Computed values

| crystal | space group | case | method | remark | result |
|---|---|---|---|---|---|
| Sc7Cl12 | R-3 | - | r2SCAN with the gap of HSE06, with independent particles | - | imaginary refractive index k of the film at 248 nm 0.29; film n at 248 nm 1.73 |
| hexagonal LaNbGe3 | P63/mmc, #194 | - | r2SCAN+rVV10 | - | formation energy -0.7 eV per atom |
| Sc2InC MAX phase | - | - | DFT (r2SCAN) | - | formation energy -0.7 eV per atom |
| Ba3Se2S | P-3m1 | - | hybrid DFT (HSE06) | - | theoretical min. direct gap 3.07 eV |
| orthorhombic BaTb2Te4 | Pnma, #62 | - | DD-RSH-CAM | 4f levels left out | theoretical DD-RSH-CAM E_g(min. direct) − E_g(fundamental) 0.00 eV |
| Ba2As2O7 | P-1 | (001) surface | DFT (r2SCAN) | - | γ_surf 0.4 J m⁻² |
| Ag2GeTe2Se | Imm2 | - | r2SCAN+rVV10 | - | modulus of rigidity 12 GPa; elastic modulus (E) 33 GPa |
| monoclinic Mg2Hg2TeSe3 | C2, #5 | - | HSEsol, of the electrons alone, at long wavelengths | - | refractive index anisotropy (Δn) 0.027; refractive index 2.558 |